zirconium aluminum sulfide (Zr3AlS) (Cmcm, no. 63), neutral S self-interstitial (S(i)), 30-atom cell, from the pure elements | PBEsol | defect formation enthalpy ΔHf: -0.9 eV
Al2 As1 In3 Sb4 (C2, no. 5), neutral antisite In on the Sb sublattice (In(Sb)) (next to 1 Al and 3 In), 30-atom cell, from the pure elements | PBEsol | defect formation enthalpy ΔHf: 1.7 eV
titanium ruthenium boride (Ti2RuB2) (P4/mbm, no. 127), neutral antisite Ru on the Ti sublattice (Ru(Ti)), 30-atom cell, from the pure elements | LDA (remark: doubtful: it includes the strain energy of another functional's geometry) | defect formation enthalpy ΔHf: 2.4 eV
chromium tantalum carbide (Cr2Ta2C3) (P-1, no. 2), neutral He interstitial defect (He(i)), 35-atom cell, from the pure elements | MACE-MPA-0 (machine-learned potential) (remark: doubtful) | defect formation enthalpy ΔHf: 0.3 eV
Cu3 F4 H2 O2 (P2_1/c, no. 14), neutral missing O atom (v(O)), 44-atom cell, from the pure elements | SevenNet-l3i5 (machine-learned potential) (remark: not the ground state) | defect formation enthalpy ΔHf: 2.2 eV
Au3Ag12In intermetallic (P4/mmm, no. 123), neutral missing Ag atom (v(Ag)) (site 5 of 5), 32-atom cell, from the pure elements | PBEsol | defect formation enthalpy ΔHf: 0.8 eV
F13 K1 Sb4 (I-4, no. 82), neutral missing F atom (v(F)) (site 3 of 4), 36-atom cell, from the pure elements | HSE06 | defect formation enthalpy ΔHf: 4.6 eV
MgZr2Mo (P4/mmm), neutral H interstitial, 32-atom cell, from the pure elements | r2SCAN+SOC (remark: doubtful: it includes the strain energy of another functional's geometry) | defect formation enthalpy ΔHf: -0.5 eV